Computed values

## Co4RuZr5(110) slab [P4/mmm], thickness t = 9.0 Å
DFT (PBEsol) results
net magnetic moment: 0.00 μB/atom

## NiRh2 [Pmmn]
HSE03 results
net magnetic moment: 0.62 μB/atom